Simulation summary

[r2SCAN+rVV10] M-phase (P21/c) HfO2 (-111) film with 6 layers of metal ions and vacuum on both sides, bare, doped with 1 Nb for Hf and 1 N for O per 44 Å² cell, dopants in the middle layers (remark: not checked against measurements; the k-mesh can miss a band edge): ionisation energy I measured to the upper of the slab's two vacuum levels = 6.85 eV, depth of the valence band maximum below the lower of the two surface vacuum levels = 6.79 eV, electron affinity (E_vac − E_C), higher-E_vac face = 3.47 eV, electron affinity of the surface with the lower vacuum level = 3.42 eV, computed band gap (counting any surface states) = 3.4 eV
[r2SCAN+rVV10] free-standing (001) slab of antipolar orthorhombic (Pbca) Hf0.5Zr0.5O2 with 5 cation layers, indices based on a 10.0 × 5.2 × 5.1 Å unit cell, layered Hf/Zr ordering, bare surfaces (remark: the same calculation in HSE06 missed its lab check; the k-mesh can miss a band edge): ionisation energy from the bulk band edge (mean of both faces) = 7.35 eV
[HSE06 on r2SCAN+rVV10 geometries] a free-standing (001) film of 6 cation layers cut from monoclinic (P21/c) ZrO2, with 1 × (3 O replaced by 2 N) on each face per 27 Å² cell (remark: this method missed its lab check; the k-mesh can miss a band edge): ionisation energy from the bulk band edge (mean of both faces) = 8.62 eV
[HSE06 on r2SCAN+rVV10 geometries] a free-standing (-111) film of 3 cation layers cut from monoclinic (P21/c) HfO2, bare (remark: not checked against measurements; the k-mesh can miss a band edge): VBM depth below the mean vacuum level of the two faces = 7.54 eV, χ (mean of both faces) = 1.99 eV, computed band gap (counting any surface states) = 5.5 eV
[one-shot HSE06 on r2SCAN+rVV10 orbitals and geometries] free-standing brookite TiO2(010) slab with 3 cation layers, indices based on a 9.2 × 5.4 × 5.1 Å unit cell, bare surfaces (remark: this method missed its lab check; the k-mesh can miss a band edge): ionisation energy from the bulk band edge (mean of both faces) = 8.01 eV
[r2SCAN+rVV10] free-standing wurtzite (P6_3mc) GaN(10-10) slab with 6 cation layers, (2×1) cell, 1 H2O(ads)/33 Å² on each side (remark: not checked against measurements; sensitive to the arrangement of H; the k-mesh can miss a band edge): VBM depth below the mean vacuum level of the two faces = 4.52 eV, χ (mean of both faces) = 2.46 eV, computed band gap (counting any surface states) = 2.1 eV